Calculations on an Os atom occupying a Si lattice site in β-Si₃N₄ (ground-state configuration in each charge state) with HSE06 hybrid DFT (remark: not checked against measurements) yield a (0/−) charge transition level above the VBM of 3.44 eV, a shift per unit pressure of the (0/-1) defect level measured from the valence band edge, ET − EV of 6 meV/GPa and a pressure derivative of the (0/-1) level depth below the conduction-band minimum of 8 meV/GPa.
With ωB97M-V//ωB97X-D3(BJ), we obtain for gaseous WCl4(NH2) (name: amidotetrachlorotungsten) a contribution of tungsten 5d atomic orbitals to the molecular orbital holding the excess electron in the relaxed anion of 69 %, a contribution of chlorine 3p atomic orbitals to the molecular orbital holding the excess electron in the relaxed anion of 28 % and an excess-electron orbital RMS radius (optimised anion) of 1.7 Å.
With RPBE, we obtain for an N(Al)3 dangling-bond defect near the Al₀.₂₅Ga₀.₇₅N(0001)/Al₂O₃ interface (1.1 Å into the Al0.25Ga0.75N from interface 2, the N face, (000-1), of Al0.25Ga0.75N against Al2O3, total charge 0, reaction: N• + H2 → N-H + H) (remark: one path at one site in one model; the H2 is bound to the site; the released atom ends up bonded, not free; a doubtful saddle; no saddle lies above both ends; not checked against measurements) a back-reaction barrier, Eb,rev of 0.60 eV.
With r²SCAN with HSE06 band edges, we obtain for Mg at an interstitial site in Si₂CN₄ in Aea2, no. 41 (μ_Mg = -3.01 eV referenced to elemental Mg) (remark: a lower state may be missing; the host itself is unstable; the chemical potentials are unsure; not checked against measurements) a formation energy at the VBM for charge state +2 of -1.98 eV, a formation energy at the VBM for charge state +1 of 1.06 eV and a defect formation energy with EF halfway between the VBM and CBM of 3.80 eV.
Calculations on atomic H adsorbed on bare C54-TiSi2(001) (coverage of 0.64 × 10¹⁴ cm⁻²) with r²SCAN+rVV10 (remark: the thin slab distorts; the surface is metastable, as it has a lower form) yield a shortest interfacial H-Ti bond, adsorbate H to substrate Ti of 1.99 Å and a shortest interfacial H-Si bond, adsorbate H to substrate Si of 1.66 Å.
With r²SCAN+rVV10, we obtain for the reaction SiH2Cl* → SiH2* + Cl* (decomposition of an adsorbed fragment; the group's Cl moves to a surface Si atom that is three or more bonds from its site, and its Si atom bonds to a surface Si atom that is two bonds from its site) at the two atoms of one dimer (Si-SiH2Cl and Si-Cl) on otherwise clean Si(001)-(2×1) with one Ge substituent in the nearest equivalent top site unbonded to the site (periodic surface cell, 2.36 nm²) a change in activation barrier due to zero-point energy of -0.02 eV.
With PBEsol ΔSCF on r²SCAN+rVV10 geometries, we obtain for an O atom (in O4Ru; bonded to Ru; accepting an H bond from O; one of 2 alike) of reacted RuO4 (turned into CH3O4Ru (with CH3 from the slab, on Si)) on α-cristobalite SiO₂ (101) with a trimethylsiloxy grafting density of 2.4 nm⁻² and a surface OH density of 2.4 nm⁻² (coverage 0.61 × 10¹⁴ cm⁻²) (remark: not checked against measurements; one of several forms of this termination; other products may be lower; less sure, as electrons probably drifted into a level that the hole pulls down) an EB(O 1s) − EB(O 1s, O bonded to Ru in RuO₄ gas) of -2.50 eV.
With r²SCAN+rVV10, we obtain for the reaction O-H* + HfCl4 → O-HfCl3* + HCl at a full inhibitor layer of acetylacetone (enol) (bound by Hacac + OH* → C5H7O2* + H2O; 3.0 per nm²), less one molecule per cell, on hydroxylated m-ZrO₂(-111) slab carrying 4.5 bridging OH per nm² (simulation cell cross-section 1.33 nm²) (remark: not checked against measurements; the reference layer relaxed to a lower form) a ΔEr for non-interacting reactants going to non-interacting products of -1.08 eV.
With HISS + transition-state theory with a kT/h prefactor, we obtain for a Si dangling bond with three Si back-bonds in the near-interface region of Si(001) covered by Al₂O₃ (0.5 Å into the Si from interface 2, the lower (001) face of Si against Al2O3, total charge +1, reaction: Si-H + H in a bond of the channel → bare Si + H2) (remark: one path at one site in one model; the same calculation in HSE06 missed its lab check) a log10(kf/s⁻¹) with zero-point energy correction at 125 °C of 1.6, a log10(kf/s⁻¹) with zero-point energy correction at 400 °C of 6.4, a log10 k_−1 (k_−1 in s⁻¹, reverse step, ZPE-corrected) at 125 °C of 5.9 and a log10 k_−1 (k_−1 in s⁻¹, reverse step, ZPE-corrected) at 400 °C of 9.0.
With PBEsol ΔSCF on r²SCAN+rVV10 geometries, we obtain for a surface O atom (bonded to Al, and to C of the adsorbate; accepting an H bond from O; 0.7 Å below the adsorbate-free surface's top heavy atom) beside reacted MeCHO (bonded to the surface, from which H2O came loose) on amorphous Al2O3 with 7.2 OH per nm² (coverage 0.90 per nm²) (remark: one small patch, and a learned potential made the glass; the surface is metastable, as it has a lower form; other products may be lower) an O 1s binding energy (referenced to the vacuum level of the adsorbate-free surface, calibrated to one measured line) of 536.52 eV and an oxygen 1s core-electron binding energy shift (ΔCEBE) from the same level in the substrate of 0.47 eV.
With DFT (PBEsol), we obtain for polar orthorhombic (Pca2_1) ZrO₂, V on 12.5% of cation sites, compensating cation vacancies on 3.12% of cation sites (stress-free, one Zr₂₇V₄O₆₄ SQS, monodomain, 1 = long axis, 3 = polarization direction with fluorite as the nonpolar reference) (remark: not checked against measurements) a piezoelectric coefficient e33 of -1.42 C/m2, a piezoelectric coefficient e31 of -1.51 C/m2, a piezoelectric coefficient e32 of -1.70 C/m2, a piezoelectric coefficient e15 of -0.23 C/m2 and a piezoelectric coefficient e24 of 0.89 C/m2.
Calculations on a stack of α-In2Se3 (fourfold side down), α-In2Se3 (fourfold side up) and α-In2Se3 (fourfold side down) (bottom to top) in AbBcA CaBbC AbBcA stacking (sites labeled bottom to top, uppercase for anions and lowercase for cations) with rev-vdW-DF2 (remark: not checked against measurements) yield an atom-averaged electrostatic potential of layer 2 minus that of layer 1 (counting from the bottom) of 5.2 mV and an atom-averaged electrostatic potential of layer 3 minus that of layer 2 (counting from the bottom) of -15.3 mV.
With scalar-relativistic MP2, we obtain for an isolated pair of neutral Ru and Te atoms (lowest electronic state found, relative to the separate atoms) (remark: not checked against measurements) a pair interaction energy at an interatomic distance of 1.8 Å of 3.195 eV, a pair interaction energy at an interatomic distance of 2 Å of -1.129 eV and a pair interaction energy at an interatomic distance of 2.2 Å of -2.776 eV.
Calculations on an interstitial O₂ in amorphous InGaZnO_x (In:Ga:Zn = 10:1:1) (site: beside a void, species at charge 0: triplet O₂, metal bonds: Zn at 2.32 Å for one O, none for the other O) with HISS (remark: a learned potential made the glass; not checked against measurements, and a related check on crystals missed; one site in one model) yield an effective U of the defect of 0.30 eV.
With r2SCAN meta-GGA, we obtain for C migration by the interstitial mechanism in Cu in Fm-3m (remark: this method missed its lab check on diffusivities) a migration energy for three-dimensional diffusion excluding zero-point energy of 1.16 eV and a migration energy for three-dimensional diffusion including zero-point energy of 1.13 eV.
Calculations on removal of one neutral oxygen atom from AsO(OH)₂⁺ in vacuum to leave As(OH)₂⁺ with ωB97M-V//ωB97X-D3(BJ) (remark: not checked against measurements) yield a dissociation energy at 0 K of 1.90 eV.
Calculations on dissociative electron capture by gaseous MoCl₂Br₂ to give MoCl₂Br⁻ and atomic bromine with PBE0-D3(BJ)//ωB97X-D3(BJ) (remark: not checked against measurements) yield a thermodynamic threshold (T = 0 K) of 0.38 eV.
Calculations on the gas-phase dissociative electron attachment e⁻ + In(allyl)2 → In(allyl) + allyl⁻ with ωB97M-V//ωB97X-D3(BJ) (remark: not checked against measurements; a structure keeps a stray imaginary mode) yield a thermodynamic threshold (T = 0 K) of -0.18 eV.
Calculations on the etch step (*Si)2(*SiF)Si• + CF3I(g) → (*Si)2(*SiF)SiI + CF3(g) (the dangling bond taking I from CF3I) on F/Si(100)-(2×1) with F-Si-Si-F dimers (supercell cross-section 1.18 nm²) with r²SCAN+rVV10 yield a d(Si–I) of the new bond in the product of 2.45 Å.
With ωB97X-D3(BJ), we obtain for gaseous TiF4(py)⁻ (doublet, in loosely held pieces, anion of: tetrafluoro(pyridine)titanium) a shortest Ti–F interatomic distance of 1.857 Å and an interatomic distance d(Ti-N) of 6.790 Å.
Calculations on the reaction 3 IrF6(g) + 19/2 SiH3N(CH3)2(g) → Ir3Si5(s) + 9/2 SiF4(g) + 19/2 HN(CH3)2(g) + 19/2 H2(g) with r²SCAN+rVV10//rev-vdW-DF2 (remark: this method missed its lab check, putting depositions too far uphill) yield a ΔE_elec of reaction of -46.31 eV, a reaction free energy ΔG(T = 200 °C, pi = 1 bar for each gas) of -51.61 eV, a reaction free energy ΔG(T = 300 °C, pi = 1 bar for each gas) of -52.76 eV and a reaction free energy ΔG(T = 400 °C, pi = 1 bar for each gas) of -53.92 eV.
Calculations on the gas-phase reaction InF2 → InF + F with a collision-limit estimate on ωB97M-V//PBE0-D3(BJ) (remark: not checked against measurements) yield an upper limit of log10 k∞ (k∞ in s⁻¹) at 200 °C of -12.3, an upper limit of log10 k∞ (k∞ in s⁻¹) at 300 °C of -7.5 and an upper limit of log10 k∞ (k∞ in s⁻¹) at 400 °C of -4.1.
Calculations on GaAs (F-43m) with C replacing 3.12% of the As atoms (6.9×10²⁰ cm⁻³) (periodic dopants in charge state q = 0, undoped lattice parameters from r2SCAN, w/o SOC) with LAK on r²SCAN geometries (remark: not checked against measurements) yield a conduction band edge shift ΔEc on doping (lowest split level) of -0.171 eV, a fraction of conduction-band-edge spectral weight in the lowest of the split levels of 77 %, an energy of the second-lowest split conduction-band-edge level in the doped crystal relative to the undoped edge of 0.243 eV and a spectral weight of the second-lowest level of the split conduction band edge of 19 %.
With RPA@PBEsol//r²SCAN+rVV10, we obtain for AlMe2Cl adsorbed on Ge(100)-(2×1), with one OH and one H on each dimer, and every OH on the same side of the row (non-dissociative adsorption, θ = 0.78 nm⁻²) (remark: not checked against measurements; counts from the monomer, though the vapour can be largely dimers) an E_ads (negative for stable adsorption) of -1.73 eV.
Calculations on Li on Cu's site in CuAl2 in I4/mcm (rich limits set by the pure elements or spontaneous vacancies, ignoring other compounds) with r2SCAN meta-GGA (remark: not checked against measurements) yield a solution energy of Li under Cu-rich conditions, relative to bulk Li of 0.70 eV and a solution energy of Li under Al-rich conditions, relative to bulk Li of 0.23 eV.
With HSE06 on r²SCAN geometries, we obtain for an O atom (neighbours Ga at 1.87 Å (which has 5 O), In at 2.06 Å (5 O), In at 2.12 Å (5 O); 2.68 Å from the defect) at an O vacancy holding two H (charge 0; as two H on metals; the missing O was bonded to 3 In and 1 Zn; nearest metals In at 1.9 Å, In at 2.5 Å, In at 2.5 Å, Zn at 2.6 Å and In at 3.6 Å) in amorphous 5:1:3 indium-gallium-zinc oxide (remark: such values missed their lab check; a learned potential made the glass) a ¹⁷O NMR quadrupolar coupling parameter C_Q of -4.93 MHz and an asymmetry parameter of the nuclear quadrupole interaction of 0.74.
Calculations on an In atom (bonded to 5 O; to 4 O without the defect; 3.10 Å from the defect) at interstitial H (charge -1; as a hydroxyl; nearest metals Ga at 2.4 Å, In at 2.6 Å, In at 2.7 Å, Ga at 2.7 Å and Ga at 2.9 Å) in low-density a-InGaZnO₄ (ρ = 5.53 g/cm³) with HSE06 on r²SCAN geometries (remark: such values missed their lab check, which had only other elements; a learned potential made the glass; metals trap two of the electrons, and in HSE06 such forms are almost never as stable as charge +1) yield a ¹¹⁵In C_Q of -372 MHz.
Calculations on the H-transfer step from adsorbed CH₄ to the Ru(0001) surface, CH₄* → CH₃* + H* with harmonic transition-state theory on RPBE//rev-vdW-DF2 (remark: the reactant is unbound in this method, so this means little) yield a log10 of the forward rate coefficient in s⁻¹ at 200 °C of 2.2, a log10 of the forward rate coefficient in s⁻¹ at 300 °C of 3.8 and a log10 of the forward rate coefficient in s⁻¹ at 400 °C of 4.9.
Calculations on the RuO₄/m-HfO₂(-111) adsorption system, fluorinated surface with 18.3 fluorine atoms/nm² (non-dissociative adsorption, θ = 0.76 nm⁻²) with rev-vdW-DF2//r²SCAN+rVV10 (remark: not checked against measurements; the surface is metastable, as it has a lower form; a bond of the surface opens) yield an E_ads (negative for stable adsorption) of -0.44 eV.
With PBEsol + Boltzmann transport with a constant relaxation time, we obtain for L21 SnCuRh₂ (structure optimized with r2SCAN) (remark: the same calculation in r2SCAN missed its lab check on Hall coefficients for a constant mean free path) an ordinary low-field Hall coefficient RH at 295 K (negative for electrons) of 3.21 ×10⁻¹⁰ m³/C.
Calculations on SiH₂Br* on Si-terminated Mo₃Si(110) with rev-vdW-DF2 (remark: this method missed its lab check) yield a formation energy taking SiH₄(g), HBr(g) and H₂(g) as reference states of -2.06 eV.
Calculations on the reaction Co(acac)* + H* → Co* + Hacac* on Co(0001) (Hacac: acetylacetone (enol), acac: acetylacetonate) with r²SCAN+rVV10//rev-vdW-DF2 (remark: the same calculation in rev-vdW-DF2 missed its lab check; only an estimate, as no saddle converged) yield an activation energy Ea (reference: reactants adsorbed separately) of 1.40 eV.